Computed values

## Cu4Zn2Sn2Se7S (space group P1)
HSE results
remark: doubtful: it includes the strain energy of another functional's geometry
energy of mixing from Cu2ZnSnS4 and Cu2ZnSnSe4 in the Pmn21 structure: 3.407 meV/atom